Computed values

r²SCAN gives Al2SiSe(101) (I-42d) (remark: may be polar) a specific surface energy of 0.9 J m-2.
r²SCAN gives the (110) surface of Sr10Ca2Ga4Al10O32Te (I-4) (remark: may be polar) a specific surface energy of 1.1 J m-2.
r²SCAN+rVV10 gives MgAl2Te3Se(111) (Aem2) a specific surface energy of 0.5 J m-2.
r²SCAN predicts that HfCo2(11-23) (P6_3/mmc) has a specific surface energy of 2.5 J m-2.
r²SCAN predicts that the (110) surface of MgIr2S4 (Fd-3m) (remark: may be polar) has a specific surface energy of 1.3 J m-2.
r²SCAN gives Cu24Al7Sb(100) (Pm-3m) a specific surface energy of 1.5 J m-2.
r²SCAN gives CuP15(011) (P2_1/c) a specific surface energy of 0.1 J m-2.
r²SCAN predicts that the (100) surface of Li4MgGa2SnO8 (C2/m) has a specific surface energy of 0.9 J m-2.
r²SCAN+rVV10 predicts that the (10-17) surface of CsLaO2 (R-3m) has a specific surface energy of 0.6 J m-2.
r²SCAN gives Cu2CdGeTe2S2(101) (C2) a specific surface energy of 0.4 J m-2.
r²SCAN+rVV10 gives Pd4Pt2Au3Bi(116) (I4/mmm) a specific surface energy of 1.6 J m-2.
r²SCAN predicts that Ba2CeO4(101) (Pbam) has a specific surface energy of 0.7 J m-2.